[r2SCAN+rVV10] Pt₈U (#139), neutral platinum vacancy, Pt-rich: E_f = 0.9 eV
[r2SCAN+rVV10] FeAsTe (#14), neutral tellurium vacancy, Te-rich: E_f = 3.0 eV